Calculated properties

Crystal, Symmetry, Functional, Result
YP7, P2_1/c, r2SCAN shifted to the HSE06 gap, calculated onset above band gap 0.36 eV; onset of direct absorption at 10 per μm 1.95 eV; direct absorption at 589 nm 11 per μm; efficiency of an ideal solar cell 0.5 μm thick by direct absorption 22.9 %
Rh3ZrGe2, P6_3/mmc, r2SCAN meta-GGA, "electrons per atom (filled shells, Ge 4p) 2.8; band centre from the Fermi level (filled shells, Ge 4p) -4.29 eV"
Cu3Ti3N, Fd-3m, r2SCAN meta-GGA, elastic constant (C11) 306 GPa; elastic constant (C12) 113 GPa; elastic constant (C44) 74.4 GPa
TcZnBa2O6, Fm-3m, r2SCAN meta-GGA, "electrons per atom (filled shells, O 2p) 5.1; band centre from the Fermi level (filled shells, O 2p) -3.63 eV"
KSrInAs2, C2/m, r2SCAN+rVV10, distance to the next valence band 0.05 eV
Th(C2O4)2·2H2O, C2/c, r2SCAN+rVV10, hole mass (at 11° from c) 4.1 m_e; hole mass (at 11° from the normal to the bc plane) 8.1 m_e; hole mass (along b) 12 m_e
AmAl3LaO7, P2_1, r2SCAN meta-GGA, energy of formation -3.36 eV/atom
In2CsBr3, Pmc2_1, HSE06 hybrid DFT, calculated least direct gap 2.27 eV; calculated band gap with spin-orbit coupling 1.91 eV
PdIr3Y4, P4/mmm, r2SCAN meta-GGA, mean Bader charge (Y) 1.68 e; mean Bader charge (Ir) -1.83 e; mean Bader charge (Pd) -1.25 e
ZnPtNiSc, I-4m2, r2SCAN meta-GGA, "electrons per atom (filled shells, Zn 3d) 10; band centre from the Fermi level (filled shells, Zn 3d) -7.51 eV"
ZnCo(PO4)(OH), P-1, r2SCAN+U shifted to the HSE06 gap, refractive index at long wavelengths 1.65; electronic permittivity 2.73; refractive index at 589 nm 1.67; birefringence at long wavelengths 0.028; birefringence at 589 nm 0.030; Abbe number 53
Co9Li3O16, P1, r2SCAN+U, other spins edge below the valence band top 0.07 eV; other spins edge above the conduction band bottom 0.01 eV